RPBE//rev-vdW-DF2 gives the reaction Ir(C2H4)2(Cp)* → Ir(C2H4)2* + (Cp)* on Ir(111) precovered with 5.6 CO per nm² (cell cross-section 1.61 nm^2) (remark: the clean surface's value is doubtful; DFT didn't follow the whole path) a ΔETS relative to the clean surface (gas-phase reference for both) of 1.04 eV.

r²SCAN on HSE06 geometries gives the V_Al–Ga_Al complex in theta-aluminum(III) oxide (space group C2/m, #12) (charge -2, spin 1/2, on the Al site with 4 O at a mean 1.77 Å and the Al site with 4 O at a mean 1.77 Å, about C1 symmetry, nucleus: Al with 6 O at 1.85 to 2.02 Å, 1.9 Å from the atom with the most spin) (remark: the isotropic part lacks core polarization) a ²⁷Al Fermi contact coupling A_iso of -24.0 MHz and a ²⁷Al dipolar hyperfine coupling b (A∥ = a_iso + 2b) of 1.01 MHz.

HSE06 on r²SCAN geometries gives silicon on the antimony sublattice at the Sb-core 90° Shockley partial dislocation in gallium(III) antimonide (space group F-43m, #216) (Burgers vector 1/6⟨112⟩, line along ⟨110⟩, glide plane (111), core structure: glide set, with the double-period reconstruction, one defect per 17.3 Å of line) (remark: the same calculation in r2SCAN missed its lab check in Si; includes the potential of a charged line, which depends on the cell; an electronic state is unsure) a defect–dislocation binding energy at EF = EV + 0.1 eV, positive for attraction of 0.43 eV and a defect–dislocation binding energy at EF = EV + 0.58 eV, positive for attraction of 0.43 eV.

RPBE//rev-vdW-DF2 gives the dissociation of adsorbed H2O2 to adsorbed OOH and H on Rh(111) with 1.9 preadsorbed acetylacetonate ligands per nm² (1.57 nm² cell, acac: acetylacetonate) (remark: an adsorbed state may be short-lived; only an estimate, as no saddle converged; a reactant or product has no intact minimum; further bonds break past the saddle) a reaction barrier measured from the adsorbed reactant of 0.82 eV.

DFT-r2SCAN gives a Zn atom (bonded to 4 O; 3.82 Å from the defect) at interstitial H (charge +1; as a hydroxyl; nearest metals Ga at 2.2 Å, Zn at 2.3 Å, Zn at 2.3 Å, Zn at 2.7 Å and Zn at 2.8 Å) in amorphous multicomponent oxide with In, Ga and Zn cations in a mole ratio of 1:3:6 (remark: such values missed their lab check; a learned potential made the glass; includes a lasting rearrangement of the glass) a ⁶⁷Zn NQCC (C_Q) of -21.0 MHz and an asymmetry parameter η of the electric field gradient tensor of 0.81.

DFT-PBEsol predicts that B substituting for Si at the metastable form of the coincidence interface of C54 TiSi2(001) with N-terminated TiN(111) (one solute in every 1.38 nm², 7:19 surface cells coincident, 4.2° twist, TiN lattice strained by -3.1% and -3.6%, axes ordered from a (shortest) to c (longest)) (remark: not checked against measurements; an idealized interface, with no sites tried inside the TiN; the clean interface may be only metastable; the solute relaxes over 1 Å off that site) has a solute binding energy at the most stable site relative to a substitutional site in bulk TiSi2, negative if bound of -1.24 eV.

rev-vdW-DF2 predicts that the band of the O-H stretch of hydrogen-bonded OH bonded to Ge (the lower in wavenumber of 2 such; one mode per cell) at the reacting site after the step Ge-O-H* + Hf(NMe2)4 → Ge-O-Hf(NMe2)3* + HNMe2 (earlier: GeCl4 binds at O-H and loses Cl as HCl, then H2O replaces the grafted group's Cl with OH, releasing HCl (three times)) on α-cristobalite SiO2(101) with 4.9 single silanols per nm² (1.6 nm² cell) (remark: not checked against measurements; the product may have lower forms) has an integrated IR absorption intensity per cell, polarised along the surface normal of 140 km/mol.

DFT-r2SCAN gives an In atom (bonded to 5 O; 2.45 Å from the defect) at an O vacancy (charge 0; the missing O was bonded to 4 In; nearest metals In at 1.8 Å, In at 2.0 Å, In at 2.4 Å, In at 2.7 Å and In at 3.6 Å) in amorphous multicomponent oxide with In, Ga and Zn cations in a mole ratio of 4:1:1 (remark: not checked against measurements; a learned potential made the glass; it may ionize in a larger cell; with the core hole its sign may differ) an initial-state In 1s core-level shift (CLS) from the mean In binding energy in the defect-free film of 0.18 eV and a ΔEB(In 1s, initial state) with respect to the same site in the defect-free cell of 0.32 eV.

harmonic transition-state theory on optB88-vdW//rev-vdW-DF2 predicts that the reaction Al(CH3CH(CH2)CH3)3I* + ZrI3* → Al(CH3CH(CH2)CH3)2I* + Zr(CH3CH(CH2)CH3)I3* on Al-terminated D023-ZrAl3(110) (remark: the same calculation in rev-vdW-DF2 missed its lab check on barriers) has a log10 of the reverse rate coefficient in s⁻¹ per surface site at 300 °C, for unit coverages of the reacting species of -1.1.

binary-encounter-Bethe (BEB) theory on G0W0 levels//ωB97X-D3(BJ) predicts that gaseous PbOF (name: fluorooxolead) (remark: not checked against measurements; too low, as an outer core shell is left out) has an electron-impact ionisation rate coefficient for Maxwellian electrons at kT = 2 eV of 1.1e-16 m³/s, an electron-impact ionisation rate coefficient for Maxwellian electrons at kT = 3 eV of 1.1e-15 m³/s, an electron-impact ionisation rate coefficient for Maxwellian electrons at kT = 5 eV of 7.7e-15 m³/s and an electron-impact ionisation rate coefficient for Maxwellian electrons at kT = 10 eV of 4.2e-14 m³/s.

r²SCAN+rVV10 on rescaled r²SCAN geometries predicts that the point defect S_i in molybdenum mononitride (space group Pnma, #62) (host N forced off its site and replaced there by S, exposed to 1 bar H2S + 1 bar H2, compound formation suppressed) (remark: not checked against measurements; the defect's cell may have distorted, which slightly raises its energy; the small cell strains the interstitial, raising its energy) has a log₁₀ ceq (dissolved S atoms per host atom, T = 100 °C) of -59.1, a log₁₀ ceq (dissolved S atoms per host atom, T = 400 °C) of -34.0 and a log₁₀ ceq (dissolved S atoms per host atom, T = 800 °C) of -22.1.

LC-ωPBE-D3(BJ)/SMD//B3LYP-D4 predicts that the oxidative attack of aqueous ClO⁻ on the Si–Ge bond of the SiH3–GeH3 cluster model of SiGe (oxidation in a single elementary step, 1 molar etchant, 3 more waters included explicitly) (remark: this method missed its lab check; only the oxidant's O transfer was searched, and its Cl transfer may be much faster; ωB97M-V's barriers for Ge and SiGe are far above those from measured etch rates) has an overall free-energy barrier ΔG‡ (25 °C, largest climb from the reactants or any earlier minimum) of 84.4 kJ/mol and a log10 of the per-bond transition state theory rate in s⁻¹ at 25 °C in 1 M etchant of -2.0.

DFT-r2SCAN predicts that an O atom (bonded to 2 In and 2 Ga; to 2 In and 1 Ga without the defect; 3.13 Å from the defect) at an O vacancy holding one H (charge -1; as H on metal; the missing O was bonded to 2 In, 1 Ga and 1 Zn; nearest metals Zn at 1.8 Å, Ga at 2.0 Å, In at 2.2 Å, In at 2.6 Å and In at 3.3 Å) in amorphous multicomponent oxide with In, Ga and Zn cations in a mole ratio of 3:2:1 (remark: such values missed their lab check; a learned potential made the glass; it may ionize in a larger cell; metals trap two of the electrons, and in HSE06 such forms are almost never as stable as charge +1; includes a lasting rearrangement of the glass) has a ¹⁷O C_Q of 1.55 MHz and an asymmetry parameter η of the electric field gradient tensor of 0.84.

DFT-r2SCAN gives the Mn_Ga–B_Ga complex in wurtzite gallium mononitride (charge +1, C1 symmetry, local vibrational mode: the 9th highest of 10, in a phonon gap) a KE(N)/KE(mode) for N at 1.67 Å from defect B (higher ratio of 2 such atoms) of 0.35, a fractional contribution of the defect's boron atom to the kinetic energy of the mode of 0.19, a KE(N)/KE(mode) for N at 1.67 Å from defect B (lower ratio of 2 such atoms) of 0.10, a KE(N)/KE(mode) for N at 1.65 Å from defect B (higher ratio of 2 such atoms) of 0.09 and a KE(N)/KE(mode) for N at 1.65 Å from defect B (lower ratio of 2 such atoms) of 0.06.

HISS predicts that a Ga vacancy near the interface of HfO2 on GaN(0001) (3.5 Å into the GaN from interface 1, the Ga face, (0001), of GaN against HfO2, at a site bonded to 4 N) (remark: one site in one model; the defect moves or rebonds away from this site; includes a wider rearrangement of the stack; not converged with the cell's size; an unsure charge correction; the same calculation in HSE06 missed its lab check) has an energy of the +4/+3 transition level relative to the valence-band edge of GaN of 0.60 eV.

r²SCAN with HSE06 band edges predicts that the point defect Co_Mg in MgZn7Se8 (space group F-43m, #216) (atomically ordered alloy, growth limit most favourable to defect formation, cobalt and magnesium chemical potentials of -0.13 and -2.42 eV, respectively, measured from the elements) (remark: not converged with the cell's size; not checked against measurements) has a charge-state +1 formation energy (EF at the VB maximum) of -0.23 eV.

TASK predicts that a Ge dangling bond (backed by two Si and one Ge) with added OH near the interface of SiO2 on relaxed Si0.25Ge0.75(001) (0.9 Å deep in Si0.25Ge0.75, measured from interface 1) (remark: one site in one model; shallow levels aren't counted; a lower structure may be missing) has a q (E_VBM ≤ EF ≤ E_CBM, Si0.25Ge0.75) of 0.00 e.

LAK on r²SCAN geometries predicts that an O atom (bonded to 3 Ga; 2.49 Å from the defect) at an O vacancy with one H 2.2 Å away (charge -1; as H on metal; the missing O was bonded to 2 Ga and 1 Zn; the metals nearest to the vacant site are Ga at 1.2 Å, Zn at 1.9 Å, Ga at 2.4 Å, Ga at 2.7 Å and Zn at 3.1 Å) in a-Ga-Zn-O (cation ratio Ga:Zn = 2:1) (remark: such values missed their lab check; a learned potential made the glass; metals trap two of the electrons) has a ¹⁷O C_Q of 5.23 MHz.

DFT-HSE06 gives O vacancy with added H near the amorphous HfO2/amorphous SiO2 interface (depth in a-SiO2 = 1.5 Å, relative to interface 1) (remark: one site in one model; the passivant doesn't stay bonded at the defect; its depth differs with its charge; this method missed its lab check) a Fermi level above the amorphous HfO2 VBM at which charge states +3 and +1 have equal formation energy of 2.26 eV.

G0W0@ωB97X-D3(BJ)//ωB97X-D3(BJ) predicts that gaseous CH2(SiH3)2 (name: 1,3-disilapropane) has a binding energy of occupied level 1 counted down from the HOMO, degenerate levels counted once of 11.3 eV, a binding energy of occupied level 2 counted down from the HOMO, degenerate levels counted once of 11.9 eV, a binding energy of occupied level 3 counted down from the HOMO, degenerate levels counted once of 12.4 eV, a binding energy of occupied level 4 counted down from the HOMO, degenerate levels counted once of 12.5 eV, a binding energy of occupied level 5 counted down from the HOMO, degenerate levels counted once of 13.5 eV and a binding energy of occupied level 6 counted down from the HOMO, degenerate levels counted once of 15.0 eV.

RPBE//rev-vdW-DF2 gives Al(N(CH3)2)(Cp)(ads) → Al(Cp)(ads) + N(CH3)2(ads) on Ni2Al3(10-11) (Al termination) a reaction barrier measured from the adsorbed reactant of 0.26 eV.

PW6B95-D3(BJ)//ωB97X-D3(BJ) predicts that the reactant complex of the gas-phase oxidative addition Ru(Me-amd)2(CO) + N2H4 → Ru(Me-amd)2(NH2)2(CO) (singlet; Me-amd: N,N'-dimethylacetamidinate) (remark: not checked against measurements) has a ΔH(298 K) relative to separated reactants of -108.5 kJ/mol.

rev-vdW-DF2//r²SCAN+rVV10 predicts that the reaction AlCH3(g) → AlCH3* (adsorption of a growth species) on H-passivated InN(0001) (2×2) surface with N adatoms (periodic surface cell, 1.30 nm²) (remark: not checked against measurements; a bond of the slab itself opens) has an adsorption energy (negative values indicate binding) of -3.12 eV.

DFT-r2SCAN predicts that the oxygen vacancy (V_O) close to the interface of ZnO(11-20) with amorphous Al2O3 (5.5 Å into the ZnO from interface 1, total charge 0, reaction: the O vacancy + H2 → 2 H on its cations) (remark: one path at one site in one model; not checked against measurements) has an EIS − E(site⁰) − E(H2, gas) of 1.74 eV, an apparent activation energy relative to the separated neutral site and gas-phase H2 of 2.19 eV and a final-state energy relative to the isolated neutral site and gas-phase H2 of 0.68 eV.